Simulation summary

According to r2SCAN+rVV10, (Al2O3)0.546(SiO2)0.319(La2O3)0.134 glass (remark: a learned potential made the glass) has a harmonic heat capacity at 500 K of 0.765 J g⁻¹ K⁻¹ and a harmonic heat capacity at 600 K of 0.804 J g⁻¹ K⁻¹.
According to r2SCAN+rVV10, Ge36Si15Sb18Se31 glass (at.%) (remark: a learned potential made the glass) has a harmonic heat capacity at 500 K of 0.316 J g⁻¹ K⁻¹ and a harmonic heat capacity at 600 K of 0.318 J g⁻¹ K⁻¹.
According to r2SCAN+rVV10, (Al2O3)0.333(SiO2)0.507(ZrO2)0.16 glass (remark: a learned potential made the glass) has a harmonic heat capacity at 500 K of 0.888 J g⁻¹ K⁻¹ and a harmonic heat capacity at 600 K of 0.939 J g⁻¹ K⁻¹.
At the r2SCAN+rVV10 level, Si0.92Mg0.08O1.47N0.3 glass (remark: a learned potential made the glass) shows a harmonic heat capacity at 100 K of 0.239 J g⁻¹ K⁻¹, a harmonic heat capacity at 150 K of 0.392 J g⁻¹ K⁻¹, a harmonic heat capacity at 200 K of 0.525 J g⁻¹ K⁻¹, a harmonic heat capacity at 250 K of 0.638 J g⁻¹ K⁻¹, a harmonic heat capacity at 300 K of 0.733 J g⁻¹ K⁻¹ and a harmonic heat capacity at 400 K of 0.877 J g⁻¹ K⁻¹.
At the r2SCAN+rVV10 level, amorphous Si72Zr23P5 oxide (remark: a learned potential made the glass) shows a harmonic heat capacity at 100 K of 0.241 J g⁻¹ K⁻¹, a harmonic heat capacity at 150 K of 0.369 J g⁻¹ K⁻¹, a harmonic heat capacity at 200 K of 0.473 J g⁻¹ K⁻¹, a harmonic heat capacity at 250 K of 0.559 J g⁻¹ K⁻¹, a harmonic heat capacity at 300 K of 0.630 J g⁻¹ K⁻¹ and a harmonic heat capacity at 400 K of 0.737 J g⁻¹ K⁻¹.
At the r2SCAN level, Ta60Si40 glass (remark: a learned potential made the glass) shows a harmonic heat capacity at 100 K of 0.115 J g⁻¹ K⁻¹, a harmonic heat capacity at 150 K of 0.149 J g⁻¹ K⁻¹, a harmonic heat capacity at 200 K of 0.169 J g⁻¹ K⁻¹, a harmonic heat capacity at 250 K of 0.180 J g⁻¹ K⁻¹, a harmonic heat capacity at 300 K of 0.188 J g⁻¹ K⁻¹ and a harmonic heat capacity at 400 K of 0.196 J g⁻¹ K⁻¹.
According to r2SCAN+rVV10, Si0.61Al0.15Zr0.13B0.11O0.84N0.69 glass (remark: a learned potential made the glass) has a harmonic heat capacity at 500 K of 0.868 J g⁻¹ K⁻¹ and a harmonic heat capacity at 600 K of 0.926 J g⁻¹ K⁻¹.
According to r2SCAN+rVV10, Al0.56Lu0.33Si0.11O0.62N0.62 glass (remark: a learned potential made the glass) has a harmonic heat capacity at 100 K of 0.144 J g⁻¹ K⁻¹, a harmonic heat capacity at 150 K of 0.226 J g⁻¹ K⁻¹, a harmonic heat capacity at 200 K of 0.298 J g⁻¹ K⁻¹, a harmonic heat capacity at 250 K of 0.357 J g⁻¹ K⁻¹, a harmonic heat capacity at 300 K of 0.403 J g⁻¹ K⁻¹ and a harmonic heat capacity at 400 K of 0.465 J g⁻¹ K⁻¹.
According to r2SCAN+rVV10, (SiO2)0.667(Y2O3)0.213(Al2O3)0.12 glass (remark: a learned potential made the glass) has a harmonic heat capacity at 500 K of 0.754 J g⁻¹ K⁻¹ and a harmonic heat capacity at 600 K of 0.794 J g⁻¹ K⁻¹.
At the r2SCAN+rVV10 level, amorphous Ta72W28 oxide (remark: a learned potential made the glass) shows a harmonic heat capacity at 500 K of 0.354 J g⁻¹ K⁻¹ and a harmonic heat capacity at 600 K of 0.367 J g⁻¹ K⁻¹.
At the r2SCAN+rVV10 level, HfO2–La2O3 glass (94.7 mol% HfO2, 5.3 mol% La2O3) (remark: a learned potential made the glass) shows a harmonic heat capacity at 500 K of 0.321 J g⁻¹ K⁻¹ and a harmonic heat capacity at 600 K of 0.331 J g⁻¹ K⁻¹.
At the r2SCAN+rVV10 level, (HfO2)0.568(SiO2)0.379(Al2O3)0.053 glass (remark: a learned potential made the glass) shows a harmonic heat capacity at 100 K of 0.142 J g⁻¹ K⁻¹, a harmonic heat capacity at 150 K of 0.215 J g⁻¹ K⁻¹, a harmonic heat capacity at 200 K of 0.275 J g⁻¹ K⁻¹, a harmonic heat capacity at 250 K of 0.322 J g⁻¹ K⁻¹, a harmonic heat capacity at 300 K of 0.359 J g⁻¹ K⁻¹ and a harmonic heat capacity at 400 K of 0.411 J g⁻¹ K⁻¹.
According to r2SCAN+rVV10, (Al2O3)0.434(TiO2)0.45(Sc2O3)0.116 glass (remark: a learned potential made the glass) has a harmonic heat capacity at 500 K of 0.908 J g⁻¹ K⁻¹ and a harmonic heat capacity at 600 K of 0.950 J g⁻¹ K⁻¹.
According to r2SCAN+rVV10, amorphous Ge49Sb12Se39 (remark: a learned potential made the glass) has a harmonic heat capacity at 500 K of 0.302 J g⁻¹ K⁻¹ and a harmonic heat capacity at 600 K of 0.304 J g⁻¹ K⁻¹.
At the r2SCAN+rVV10 level, (Al2O3)0.439(HfO2)0.561 glass (remark: a learned potential made the glass) shows a harmonic heat capacity at 500 K of 0.510 J g⁻¹ K⁻¹ and a harmonic heat capacity at 600 K of 0.532 J g⁻¹ K⁻¹.
According to r2SCAN+rVV10, C48H27B25 glass (density 2.007 g/cm³) (remark: a learned potential made the glass) has a harmonic heat capacity at 500 K of 1.67 J g⁻¹ K⁻¹ and a harmonic heat capacity at 600 K of 1.88 J g⁻¹ K⁻¹.
At the r2SCAN+rVV10 level, Zr0.76Si0.24O1.17N0.55 glass (remark: a learned potential made the glass) shows a harmonic heat capacity at 100 K of 0.174 J g⁻¹ K⁻¹, a harmonic heat capacity at 150 K of 0.278 J g⁻¹ K⁻¹, a harmonic heat capacity at 200 K of 0.360 J g⁻¹ K⁻¹, a harmonic heat capacity at 250 K of 0.424 J g⁻¹ K⁻¹, a harmonic heat capacity at 300 K of 0.472 J g⁻¹ K⁻¹ and a harmonic heat capacity at 400 K of 0.536 J g⁻¹ K⁻¹.
At the r2SCAN+rVV10 level, Ga2O3–HfO2 glass (88.7 mol% Ga2O3, 11.3 mol% HfO2) (remark: a learned potential made the glass) shows a harmonic heat capacity at 100 K of 0.188 J g⁻¹ K⁻¹, a harmonic heat capacity at 150 K of 0.285 J g⁻¹ K⁻¹, a harmonic heat capacity at 200 K of 0.361 J g⁻¹ K⁻¹, a harmonic heat capacity at 250 K of 0.420 J g⁻¹ K⁻¹, a harmonic heat capacity at 300 K of 0.464 J g⁻¹ K⁻¹ and a harmonic heat capacity at 400 K of 0.521 J g⁻¹ K⁻¹.
At the r2SCAN+rVV10 level, amorphous B37Si32Y31 oxide (remark: a learned potential made the glass) shows a harmonic heat capacity at 100 K of 0.239 J g⁻¹ K⁻¹, a harmonic heat capacity at 150 K of 0.362 J g⁻¹ K⁻¹, a harmonic heat capacity at 200 K of 0.461 J g⁻¹ K⁻¹, a harmonic heat capacity at 250 K of 0.543 J g⁻¹ K⁻¹, a harmonic heat capacity at 300 K of 0.610 J g⁻¹ K⁻¹ and a harmonic heat capacity at 400 K of 0.713 J g⁻¹ K⁻¹.
At the r2SCAN+rVV10 level, Si60H27N13 glass (density 1.966 g/cm³) (remark: a learned potential made the glass) shows a harmonic heat capacity at 500 K of 1.03 J g⁻¹ K⁻¹ and a harmonic heat capacity at 600 K of 1.09 J g⁻¹ K⁻¹.
According to r2SCAN, glassy Fe60Ni21Zr19 (at.%) (remark: a learned potential made the glass) has a harmonic heat capacity at 100 K of 0.235 J g⁻¹ K⁻¹, a harmonic heat capacity at 150 K of 0.306 J g⁻¹ K⁻¹, a harmonic heat capacity at 200 K of 0.340 J g⁻¹ K⁻¹, a harmonic heat capacity at 250 K of 0.358 J g⁻¹ K⁻¹, a harmonic heat capacity at 300 K of 0.369 J g⁻¹ K⁻¹ and a harmonic heat capacity at 400 K of 0.380 J g⁻¹ K⁻¹.
At the r2SCAN+rVV10 level, amorphous Sn75In16Zn9 oxide (remark: a learned potential made the glass) shows a harmonic heat capacity at 100 K of 0.160 J g⁻¹ K⁻¹, a harmonic heat capacity at 150 K of 0.238 J g⁻¹ K⁻¹, a harmonic heat capacity at 200 K of 0.298 J g⁻¹ K⁻¹, a harmonic heat capacity at 250 K of 0.344 J g⁻¹ K⁻¹, a harmonic heat capacity at 300 K of 0.377 J g⁻¹ K⁻¹ and a harmonic heat capacity at 400 K of 0.419 J g⁻¹ K⁻¹.
According to r2SCAN, glassy Mo46Al20B34 (at.%) (remark: a learned potential made the glass) has a harmonic heat capacity at 500 K of 0.428 J g⁻¹ K⁻¹ and a harmonic heat capacity at 600 K of 0.439 J g⁻¹ K⁻¹.
According to r2SCAN+rVV10, amorphous Ge29Sb20Te51 (remark: a learned potential made the glass) has a harmonic heat capacity at 100 K of 0.182 J g⁻¹ K⁻¹, a harmonic heat capacity at 150 K of 0.203 J g⁻¹ K⁻¹, a harmonic heat capacity at 200 K of 0.212 J g⁻¹ K⁻¹, a harmonic heat capacity at 250 K of 0.217 J g⁻¹ K⁻¹, a harmonic heat capacity at 300 K of 0.219 J g⁻¹ K⁻¹ and a harmonic heat capacity at 400 K of 0.222 J g⁻¹ K⁻¹.
According to r2SCAN+rVV10, Ge50Te30Se20 glass (remark: a learned potential made the glass) has a harmonic heat capacity at 500 K of 0.272 J g⁻¹ K⁻¹ and a harmonic heat capacity at 600 K of 0.273 J g⁻¹ K⁻¹.
According to r2SCAN+rVV10, amorphous Al95Sr5 oxide (remark: a learned potential made the glass) has a harmonic heat capacity at 500 K of 0.962 J g⁻¹ K⁻¹ and a harmonic heat capacity at 600 K of 1.01 J g⁻¹ K⁻¹.
According to r2SCAN+rVV10, (Ta2O5)0.692(La2O3)0.178(SiO2)0.131 glass (remark: a learned potential made the glass) has a harmonic heat capacity at 500 K of 0.362 J g⁻¹ K⁻¹ and a harmonic heat capacity at 600 K of 0.375 J g⁻¹ K⁻¹.
At the r2SCAN+rVV10 level, amorphous As30Se70 (remark: a learned potential made the glass) shows a harmonic heat capacity at 500 K of 0.315 J g⁻¹ K⁻¹ and a harmonic heat capacity at 600 K of 0.317 J g⁻¹ K⁻¹.
At the r2SCAN+rVV10 level, In2O3–ZnO–Ga2O3 glass (47.2 mol% In2O3, 42.5 mol% ZnO, 10.2 mol% Ga2O3) (remark: a learned potential made the glass) shows a harmonic heat capacity at 100 K of 0.184 J g⁻¹ K⁻¹, a harmonic heat capacity at 150 K of 0.264 J g⁻¹ K⁻¹, a harmonic heat capacity at 200 K of 0.324 J g⁻¹ K⁻¹, a harmonic heat capacity at 250 K of 0.368 J g⁻¹ K⁻¹, a harmonic heat capacity at 300 K of 0.399 J g⁻¹ K⁻¹ and a harmonic heat capacity at 400 K of 0.437 J g⁻¹ K⁻¹.
According to r2SCAN+rVV10, amorphous Ga8Te80S12 (remark: a learned potential made the glass; the alloy has partly unmixed) has a harmonic heat capacity at 100 K of 0.177 J g⁻¹ K⁻¹, a harmonic heat capacity at 150 K of 0.198 J g⁻¹ K⁻¹, a harmonic heat capacity at 200 K of 0.208 J g⁻¹ K⁻¹, a harmonic heat capacity at 250 K of 0.213 J g⁻¹ K⁻¹, a harmonic heat capacity at 300 K of 0.216 J g⁻¹ K⁻¹ and a harmonic heat capacity at 400 K of 0.219 J g⁻¹ K⁻¹.
According to r2SCAN+rVV10, amorphous Hf77Al12Ti11 oxide (remark: a learned potential made the glass) has a harmonic heat capacity at 500 K of 0.367 J g⁻¹ K⁻¹ and a harmonic heat capacity at 600 K of 0.380 J g⁻¹ K⁻¹.
At the r2SCAN+rVV10 level, Si90O10 glass (density 2.385 g/cm³) (remark: a learned potential made the glass) shows a harmonic heat capacity at 500 K of 0.840 J g⁻¹ K⁻¹ and a harmonic heat capacity at 600 K of 0.864 J g⁻¹ K⁻¹.